DFT results

Q: What does DFT-r2SCAN give for Ba₂TiSnO₆ in P4/mmm (-0.8% (100) biaxial strain)?
A: The strain energy per atom is 1.848 meV per atom and the mean in-plane stress σ∥ (positive = tensile) is -2.799 GPa.

Task: estimate the MACE-MPA-0 (machine-learned potential) result for Cd₂ZnTe₃ in I4̄m2 (-3% (001) biaxial strain).
Answer: strain energy per atom 7.753 meV per atom and mean in-plane stress σ∥ (positive = tensile) -1.242 GPa

Q: What does EAM (force field) give for Fe₃Co₂Ni in P3̄m1 (+2.25% (0001) biaxial strain)?
A: The strain energy per atom is 12.69 meV per atom and the mean in-plane stress σ∥ (positive = tensile) is 7.609 GPa.

Task: estimate the MACE-MPA-0 (machine-learned potential) result for FeCoB2 in P21/m (+1.2% shear strain between [100] and [010]).
Answer: strain energy per atom 0.766 meV per atom and τ 2.639 GPa

Q: What does DFT-PBEsol give for CuGaS₂ in P3m1 (-2% (0001) biaxial strain)?
A: The strain energy per atom is 8.323 meV per atom.

Task: estimate the PET-OMat-S (machine-learned potential) result for TiBi2AlO6 in R-3 (+2.4% biaxial strain in the (0001) plane, other dimensions held).
Answer: strain energy per atom 14.08 meV per atom and mean in-plane stress σ∥ (positive = tensile) 7.485 GPa

Q: What does PET-MAD-S 1.6 (machine-learned potential) give for TiO2(B) in C2/m (+0.75% uniaxial strain along [010])?
A: The strain energy per atom is 0.477 meV per atom and the uniaxial stress (+ tensile, − compressive) is 1.702 GPa.

Task: estimate the SevenNet-l3i5 (machine-learned potential) result for MoSn₂ in P6₂22 (-1.6% (0001) biaxial strain).
Answer: strain energy per atom 2.407 meV per atom and mean in-plane stress σ∥ (positive = tensile) -1.327 GPa

Task: estimate the PW91 result for CsRbCd₂F₆ in Fm3̄m (-1% [111] uniaxial strain).
Answer: strain energy per atom 0.339 meV per atom and uniaxial stress (+ tensile, − compressive) -0.583 GPa

Task: estimate the MEAM (force field) result for SiC₄ in R3m (-1% (0001) biaxial strain).
Answer: strain energy per atom 3.030 meV per atom and mean in-plane stress σ∥ (positive = tensile) -6.936 GPa

Task: estimate the rigid-ion Morse (force field) result for MgZnO₂ in P3m1 (+1.2% (0001) biaxial strain).
Answer: strain energy per atom 1.487 meV per atom and mean in-plane stress σ∥ (positive = tensile) 1.556 GPa

Task: estimate the Tersoff (force field) result for zinc-blende ZnO (-1.5% (110) biaxial strain).
Answer: strain energy per atom 1.799 meV per atom and mean in-plane stress σ∥ (positive = tensile) -1.110 GPa